DFT results

Task: estimate the HSE06 result for neutral antisite Sb on the Ca sublattice (SbCa) in Pd₃Ca₂Sb₂ [C2/m] (pure-element reservoirs, 28-atom supercell) (remark: doubtful: it includes the strain energy of another functional's geometry).
Answer: energy of formation 1.69 eV

Task: estimate the PBEsol result for a neutral interstitial H atom (Hᵢ) in HfIn₂MgO₆ [R3] (pure-element reservoirs, 40-atom supercell).
Answer: energy of formation 1.23 eV

Task: estimate the MS1 result for neutral antisite Pt on the Al sublattice (PtAl) (site 2 of 2) in Al₃Pt₁₂Ta [P4/mmm] (pure-element reservoirs, 32-atom supercell) (remark: doubtful: it includes the strain energy of another functional's geometry).
Answer: energy of formation 3.43 eV

Q: What does r2SCAN give for a neutral Fe interstitial in BaOsFeO6 [P312] (27-atom cell, from the pure elements) (remark: doubtful: the reference from which the result counts may be unsound)?
A: The energy of formation is -0.92 eV.

Q: What does PBEsol give for a neutral Al-site vacancy (VAl) (next to 12 Al, 1 Fe and 1 La) in Al₁₁FeLa [P-1] (pure-element reservoirs, 26-atom supercell)?
A: The energy of formation is 1.06 eV.

Q: What does PBEsol give for neutral antisite Al on the Sr sublattice (AlSr) in AlSr [Cmcm] (32-atom supercell, Al-rich conditions)?
A: The energy of formation is 0.23 eV.

Task: estimate the PBEsol result for neutral antisite La on the Ta sublattice (LaTa) in Ir₂Ta₂La [I4/mmm] (pure-element reservoirs, 25-atom supercell).
Answer: energy of formation 1.07 eV

Q: What does vdW-DF2 give for a neutral interstitial H atom (Hᵢ) in ordered Sn₀.₁Ge₀.₃Si₀.₆ [I-4m2] (pure-element reservoirs, 30-atom supercell) (remark: doubtful: it includes the strain energy of another functional's geometry)?
A: The energy of formation is 1.88 eV.

Q: What does r2SCAN give for a neutral interstitial O atom (Oᵢ) in NiLa₂ [C2/m] (30-atom supercell, La-rich conditions) (remark: doubtful: it includes the strain energy of another functional's geometry)?
A: The energy of formation is -3.83 eV.

Q: What does PET-OMat-S (machine-learned potential) give for a neutral Te-site vacancy (VTe) (next to 3 Hg and 1 Zn) in Zn₂HgSTe₂ [P3m1] (pure-element reservoirs, 24-atom supercell)?
A: The energy of formation is 0.82 eV.

Q: What does BEEF-vdW give for a neutral Te-site vacancy (VTe) in CuNiTe [F-43m] (pure-element reservoirs, 24-atom supercell) (remark: doubtful: it includes the strain energy of another functional's geometry)?
A: The energy of formation is 2.60 eV.

Task: estimate the PBEsol result for a neutral Se-site vacancy (VSe) (next to 1 Mn and 2 Sn) in a sheet of SnMnSe₄ (pure-element reservoirs, 36-atom supercell).
Answer: energy of formation 0.82 eV

Task: estimate the HSE06 result for a neutral Rh-on-Ti antisite in Ti3Rh2In3 [P-62m] (24-atom cell, from the pure elements) (remark: doubtful: it includes the strain energy of another functional's geometry).
Answer: energy of formation 1.09 eV

Q: What does PBEsol give for a neutral Zn-site vacancy (VZn) in ZnPdYGe₂ [I-4m2] (pure-element reservoirs, 25-atom supercell)?
A: The energy of formation is 0.18 eV.

Q: What does vdW-DF3-opt2 give for a neutral Te-site vacancy (VTe) (site 1 of 7) in Hg₅Mg₂Te₇ [Cm] (pure-element reservoirs, 42-atom supercell) (remark: doubtful: it includes the strain energy of another functional's geometry)?
A: The energy of formation is 2.09 eV.

Q: What does rVV10 give for a neutral Se-site vacancy (VSe) (site 4 of 6) in Pt₄SSe₆Te [Cm] (pure-element reservoirs, 24-atom supercell)?
A: The energy of formation is 1.59 eV.